Relaxed structures from a DFT study of the gas-phase abstraction Ni(Me-amd)2 + OH → Ni(CH3NC(CH3)NCH2)(Me-amd) + H2O; Me-amd: N,N'-dimethylacetamidinate

They can include metastable forms and fragments. Learned potentials proposed many of the starting structures.

The products' complex (8 C, 19 H, 4 N, 1 Ni and 1 O atoms, doublet), relaxed in ωB97X-D3(BJ):
33
pbc="F F F"
Ni 0.191 0.103 0.772
C -1.421 2.925 -0.12
H -0.738 3.701 0.258
H -2.454 3.299 -0.051
H -1.177 2.756 -1.18
N -1.195 1.698 0.611
C -2.108 0.948 1.093
C -3.597 1.096 1.048
H -3.979 0.391 0.292
H -3.917 2.111 0.781
H -4.028 0.812 2.018
N -1.608 -0.267 1.624
C -0.663 -0.132 2.566
H -0.311 -1.047 3.053
H -2.026 -1.541 -0.167
H -0.534 0.814 3.111
C 0.813 0.117 -2.612
H -0.168 0.562 -2.84
H 1.585 0.862 -2.887
H 0.935 -0.751 -3.287
N 0.852 -0.244 -1.212
C 1.885 -0.894 -0.696
C 3.004 -1.45 -1.54
H 3.501 -0.632 -2.085
H 2.598 -2.143 -2.293
H 3.756 -1.979 -0.942
N 1.83 -0.985 0.631
C 2.784 -1.728 1.418
H 2.485 -1.682 2.475
H 2.831 -2.799 1.142
H 3.81 -1.319 1.355
O -1.93 -1.45 -1.126
H -1.005 -1.151 -1.207

The reactants' complex (8 C, 19 H, 4 N, 1 Ni and 1 O atoms, doublet), relaxed in ωB97X-D3(BJ):
33
pbc="F F F"
Ni -0.614 -0.748 0.563
C -3.24 0.693 0.717
H -3.73 -0.163 0.221
H -3.388 0.59 1.803
H -3.741 1.623 0.401
N -1.824 0.724 0.43
C -1.34 1.108 -0.759
C -2.106 1.97 -1.724
H -2.81 1.337 -2.288
H -1.436 2.463 -2.441
H -2.689 2.737 -1.195
N -0.157 0.586 -0.983
C 0.521 0.663 -2.253
H 0.661 1.704 -2.597
H 1.525 0.22 -2.153
H -0.006 0.108 -3.051
C 1.072 1.368 2.046
H 1.617 1.844 1.212
H 0.151 1.941 2.215
H 1.69 1.438 2.958
N 0.707 -0.002 1.767
C 1.57 -0.893 1.306
C 3.056 -0.703 1.234
H 3.31 -0.216 0.278
H 3.585 -1.665 1.278
H 3.411 -0.058 2.049
N 0.901 -1.926 0.792
C 1.523 -2.853 -0.127
H 2.347 -3.404 0.358
H 1.921 -2.363 -1.035
H 0.78 -3.598 -0.446
O -1.838 -1.835 -0.218
H -1.428 -2.695 -0.36
